Task: estimate the transition-state theory on rev-vdW-DF2//r2SCAN+rVV10 result for the etch step (*O)3SiF + HCOOH(g) → (*O)2SiF(OCHO) + *OH (HCOOH breaking the Si-O back bond) on amorphous SiO2 with a surface OH concentration of 4.1 × 10¹⁴ cm⁻² (central Si with r(Si–F) = 1.59 Å and r(Si–O) = 1.60, 1.61, 1.63 Å before reaction, scissile bond 1.63 Å, A_cell = 1.45 nm²) (remark: r2SCAN+rVV10 missed its lab check on barriers; one patch of a glass that a learned potential made; one site of one small amorphous model; the reference surface relaxed to a lower form; the surface is metastable, as it has a lower form).
Answer: log10 of the reaction rate per free site in s⁻¹ from the gas phase at 1 Torr and 250 °C -3.4, log10 of the reaction rate per free site in s⁻¹ from the gas phase at 1 Torr and 600 °C -1.8, log10(k/s⁻¹) for barrier crossing from the adsorbed state at 25 °C -6.3, log10(k/s⁻¹) for barrier crossing from the adsorbed state at 250 °C 1.4 and log10(k/s⁻¹) for barrier crossing from the adsorbed state at 600 °C 5.5

Q: What does transition-state theory on ωB97M-V//r2SCAN+rVV10 give for the etch step (*Si)GeH(OH)2 + HF(g) → *SiH + GeHF(OH)2(g) (HF breaking the last Ge-Si back bond) on Si(111), with one H on each top Si atom (1.15 nm² cell) (remark: r2SCAN+rVV10 missed its lab check on barriers)?
A: The log10 of the reaction rate per free site (s⁻¹) from the gas at 1 Torr and 25 °C is -23.8, the log10 of the reaction rate per free site (s⁻¹) from the gas at 1 Torr and 250 °C is -12.5, the log10 of the reaction rate per free site (s⁻¹) from the gas at 1 Torr and 600 °C is -6.5, the log10(k/s⁻¹) from the adsorbed state at 25 °C is -20.7, the log10(k/s⁻¹) from the adsorbed state at 250 °C is -6.4 and the log10(k/s⁻¹) from the adsorbed state at 600 °C is 1.3.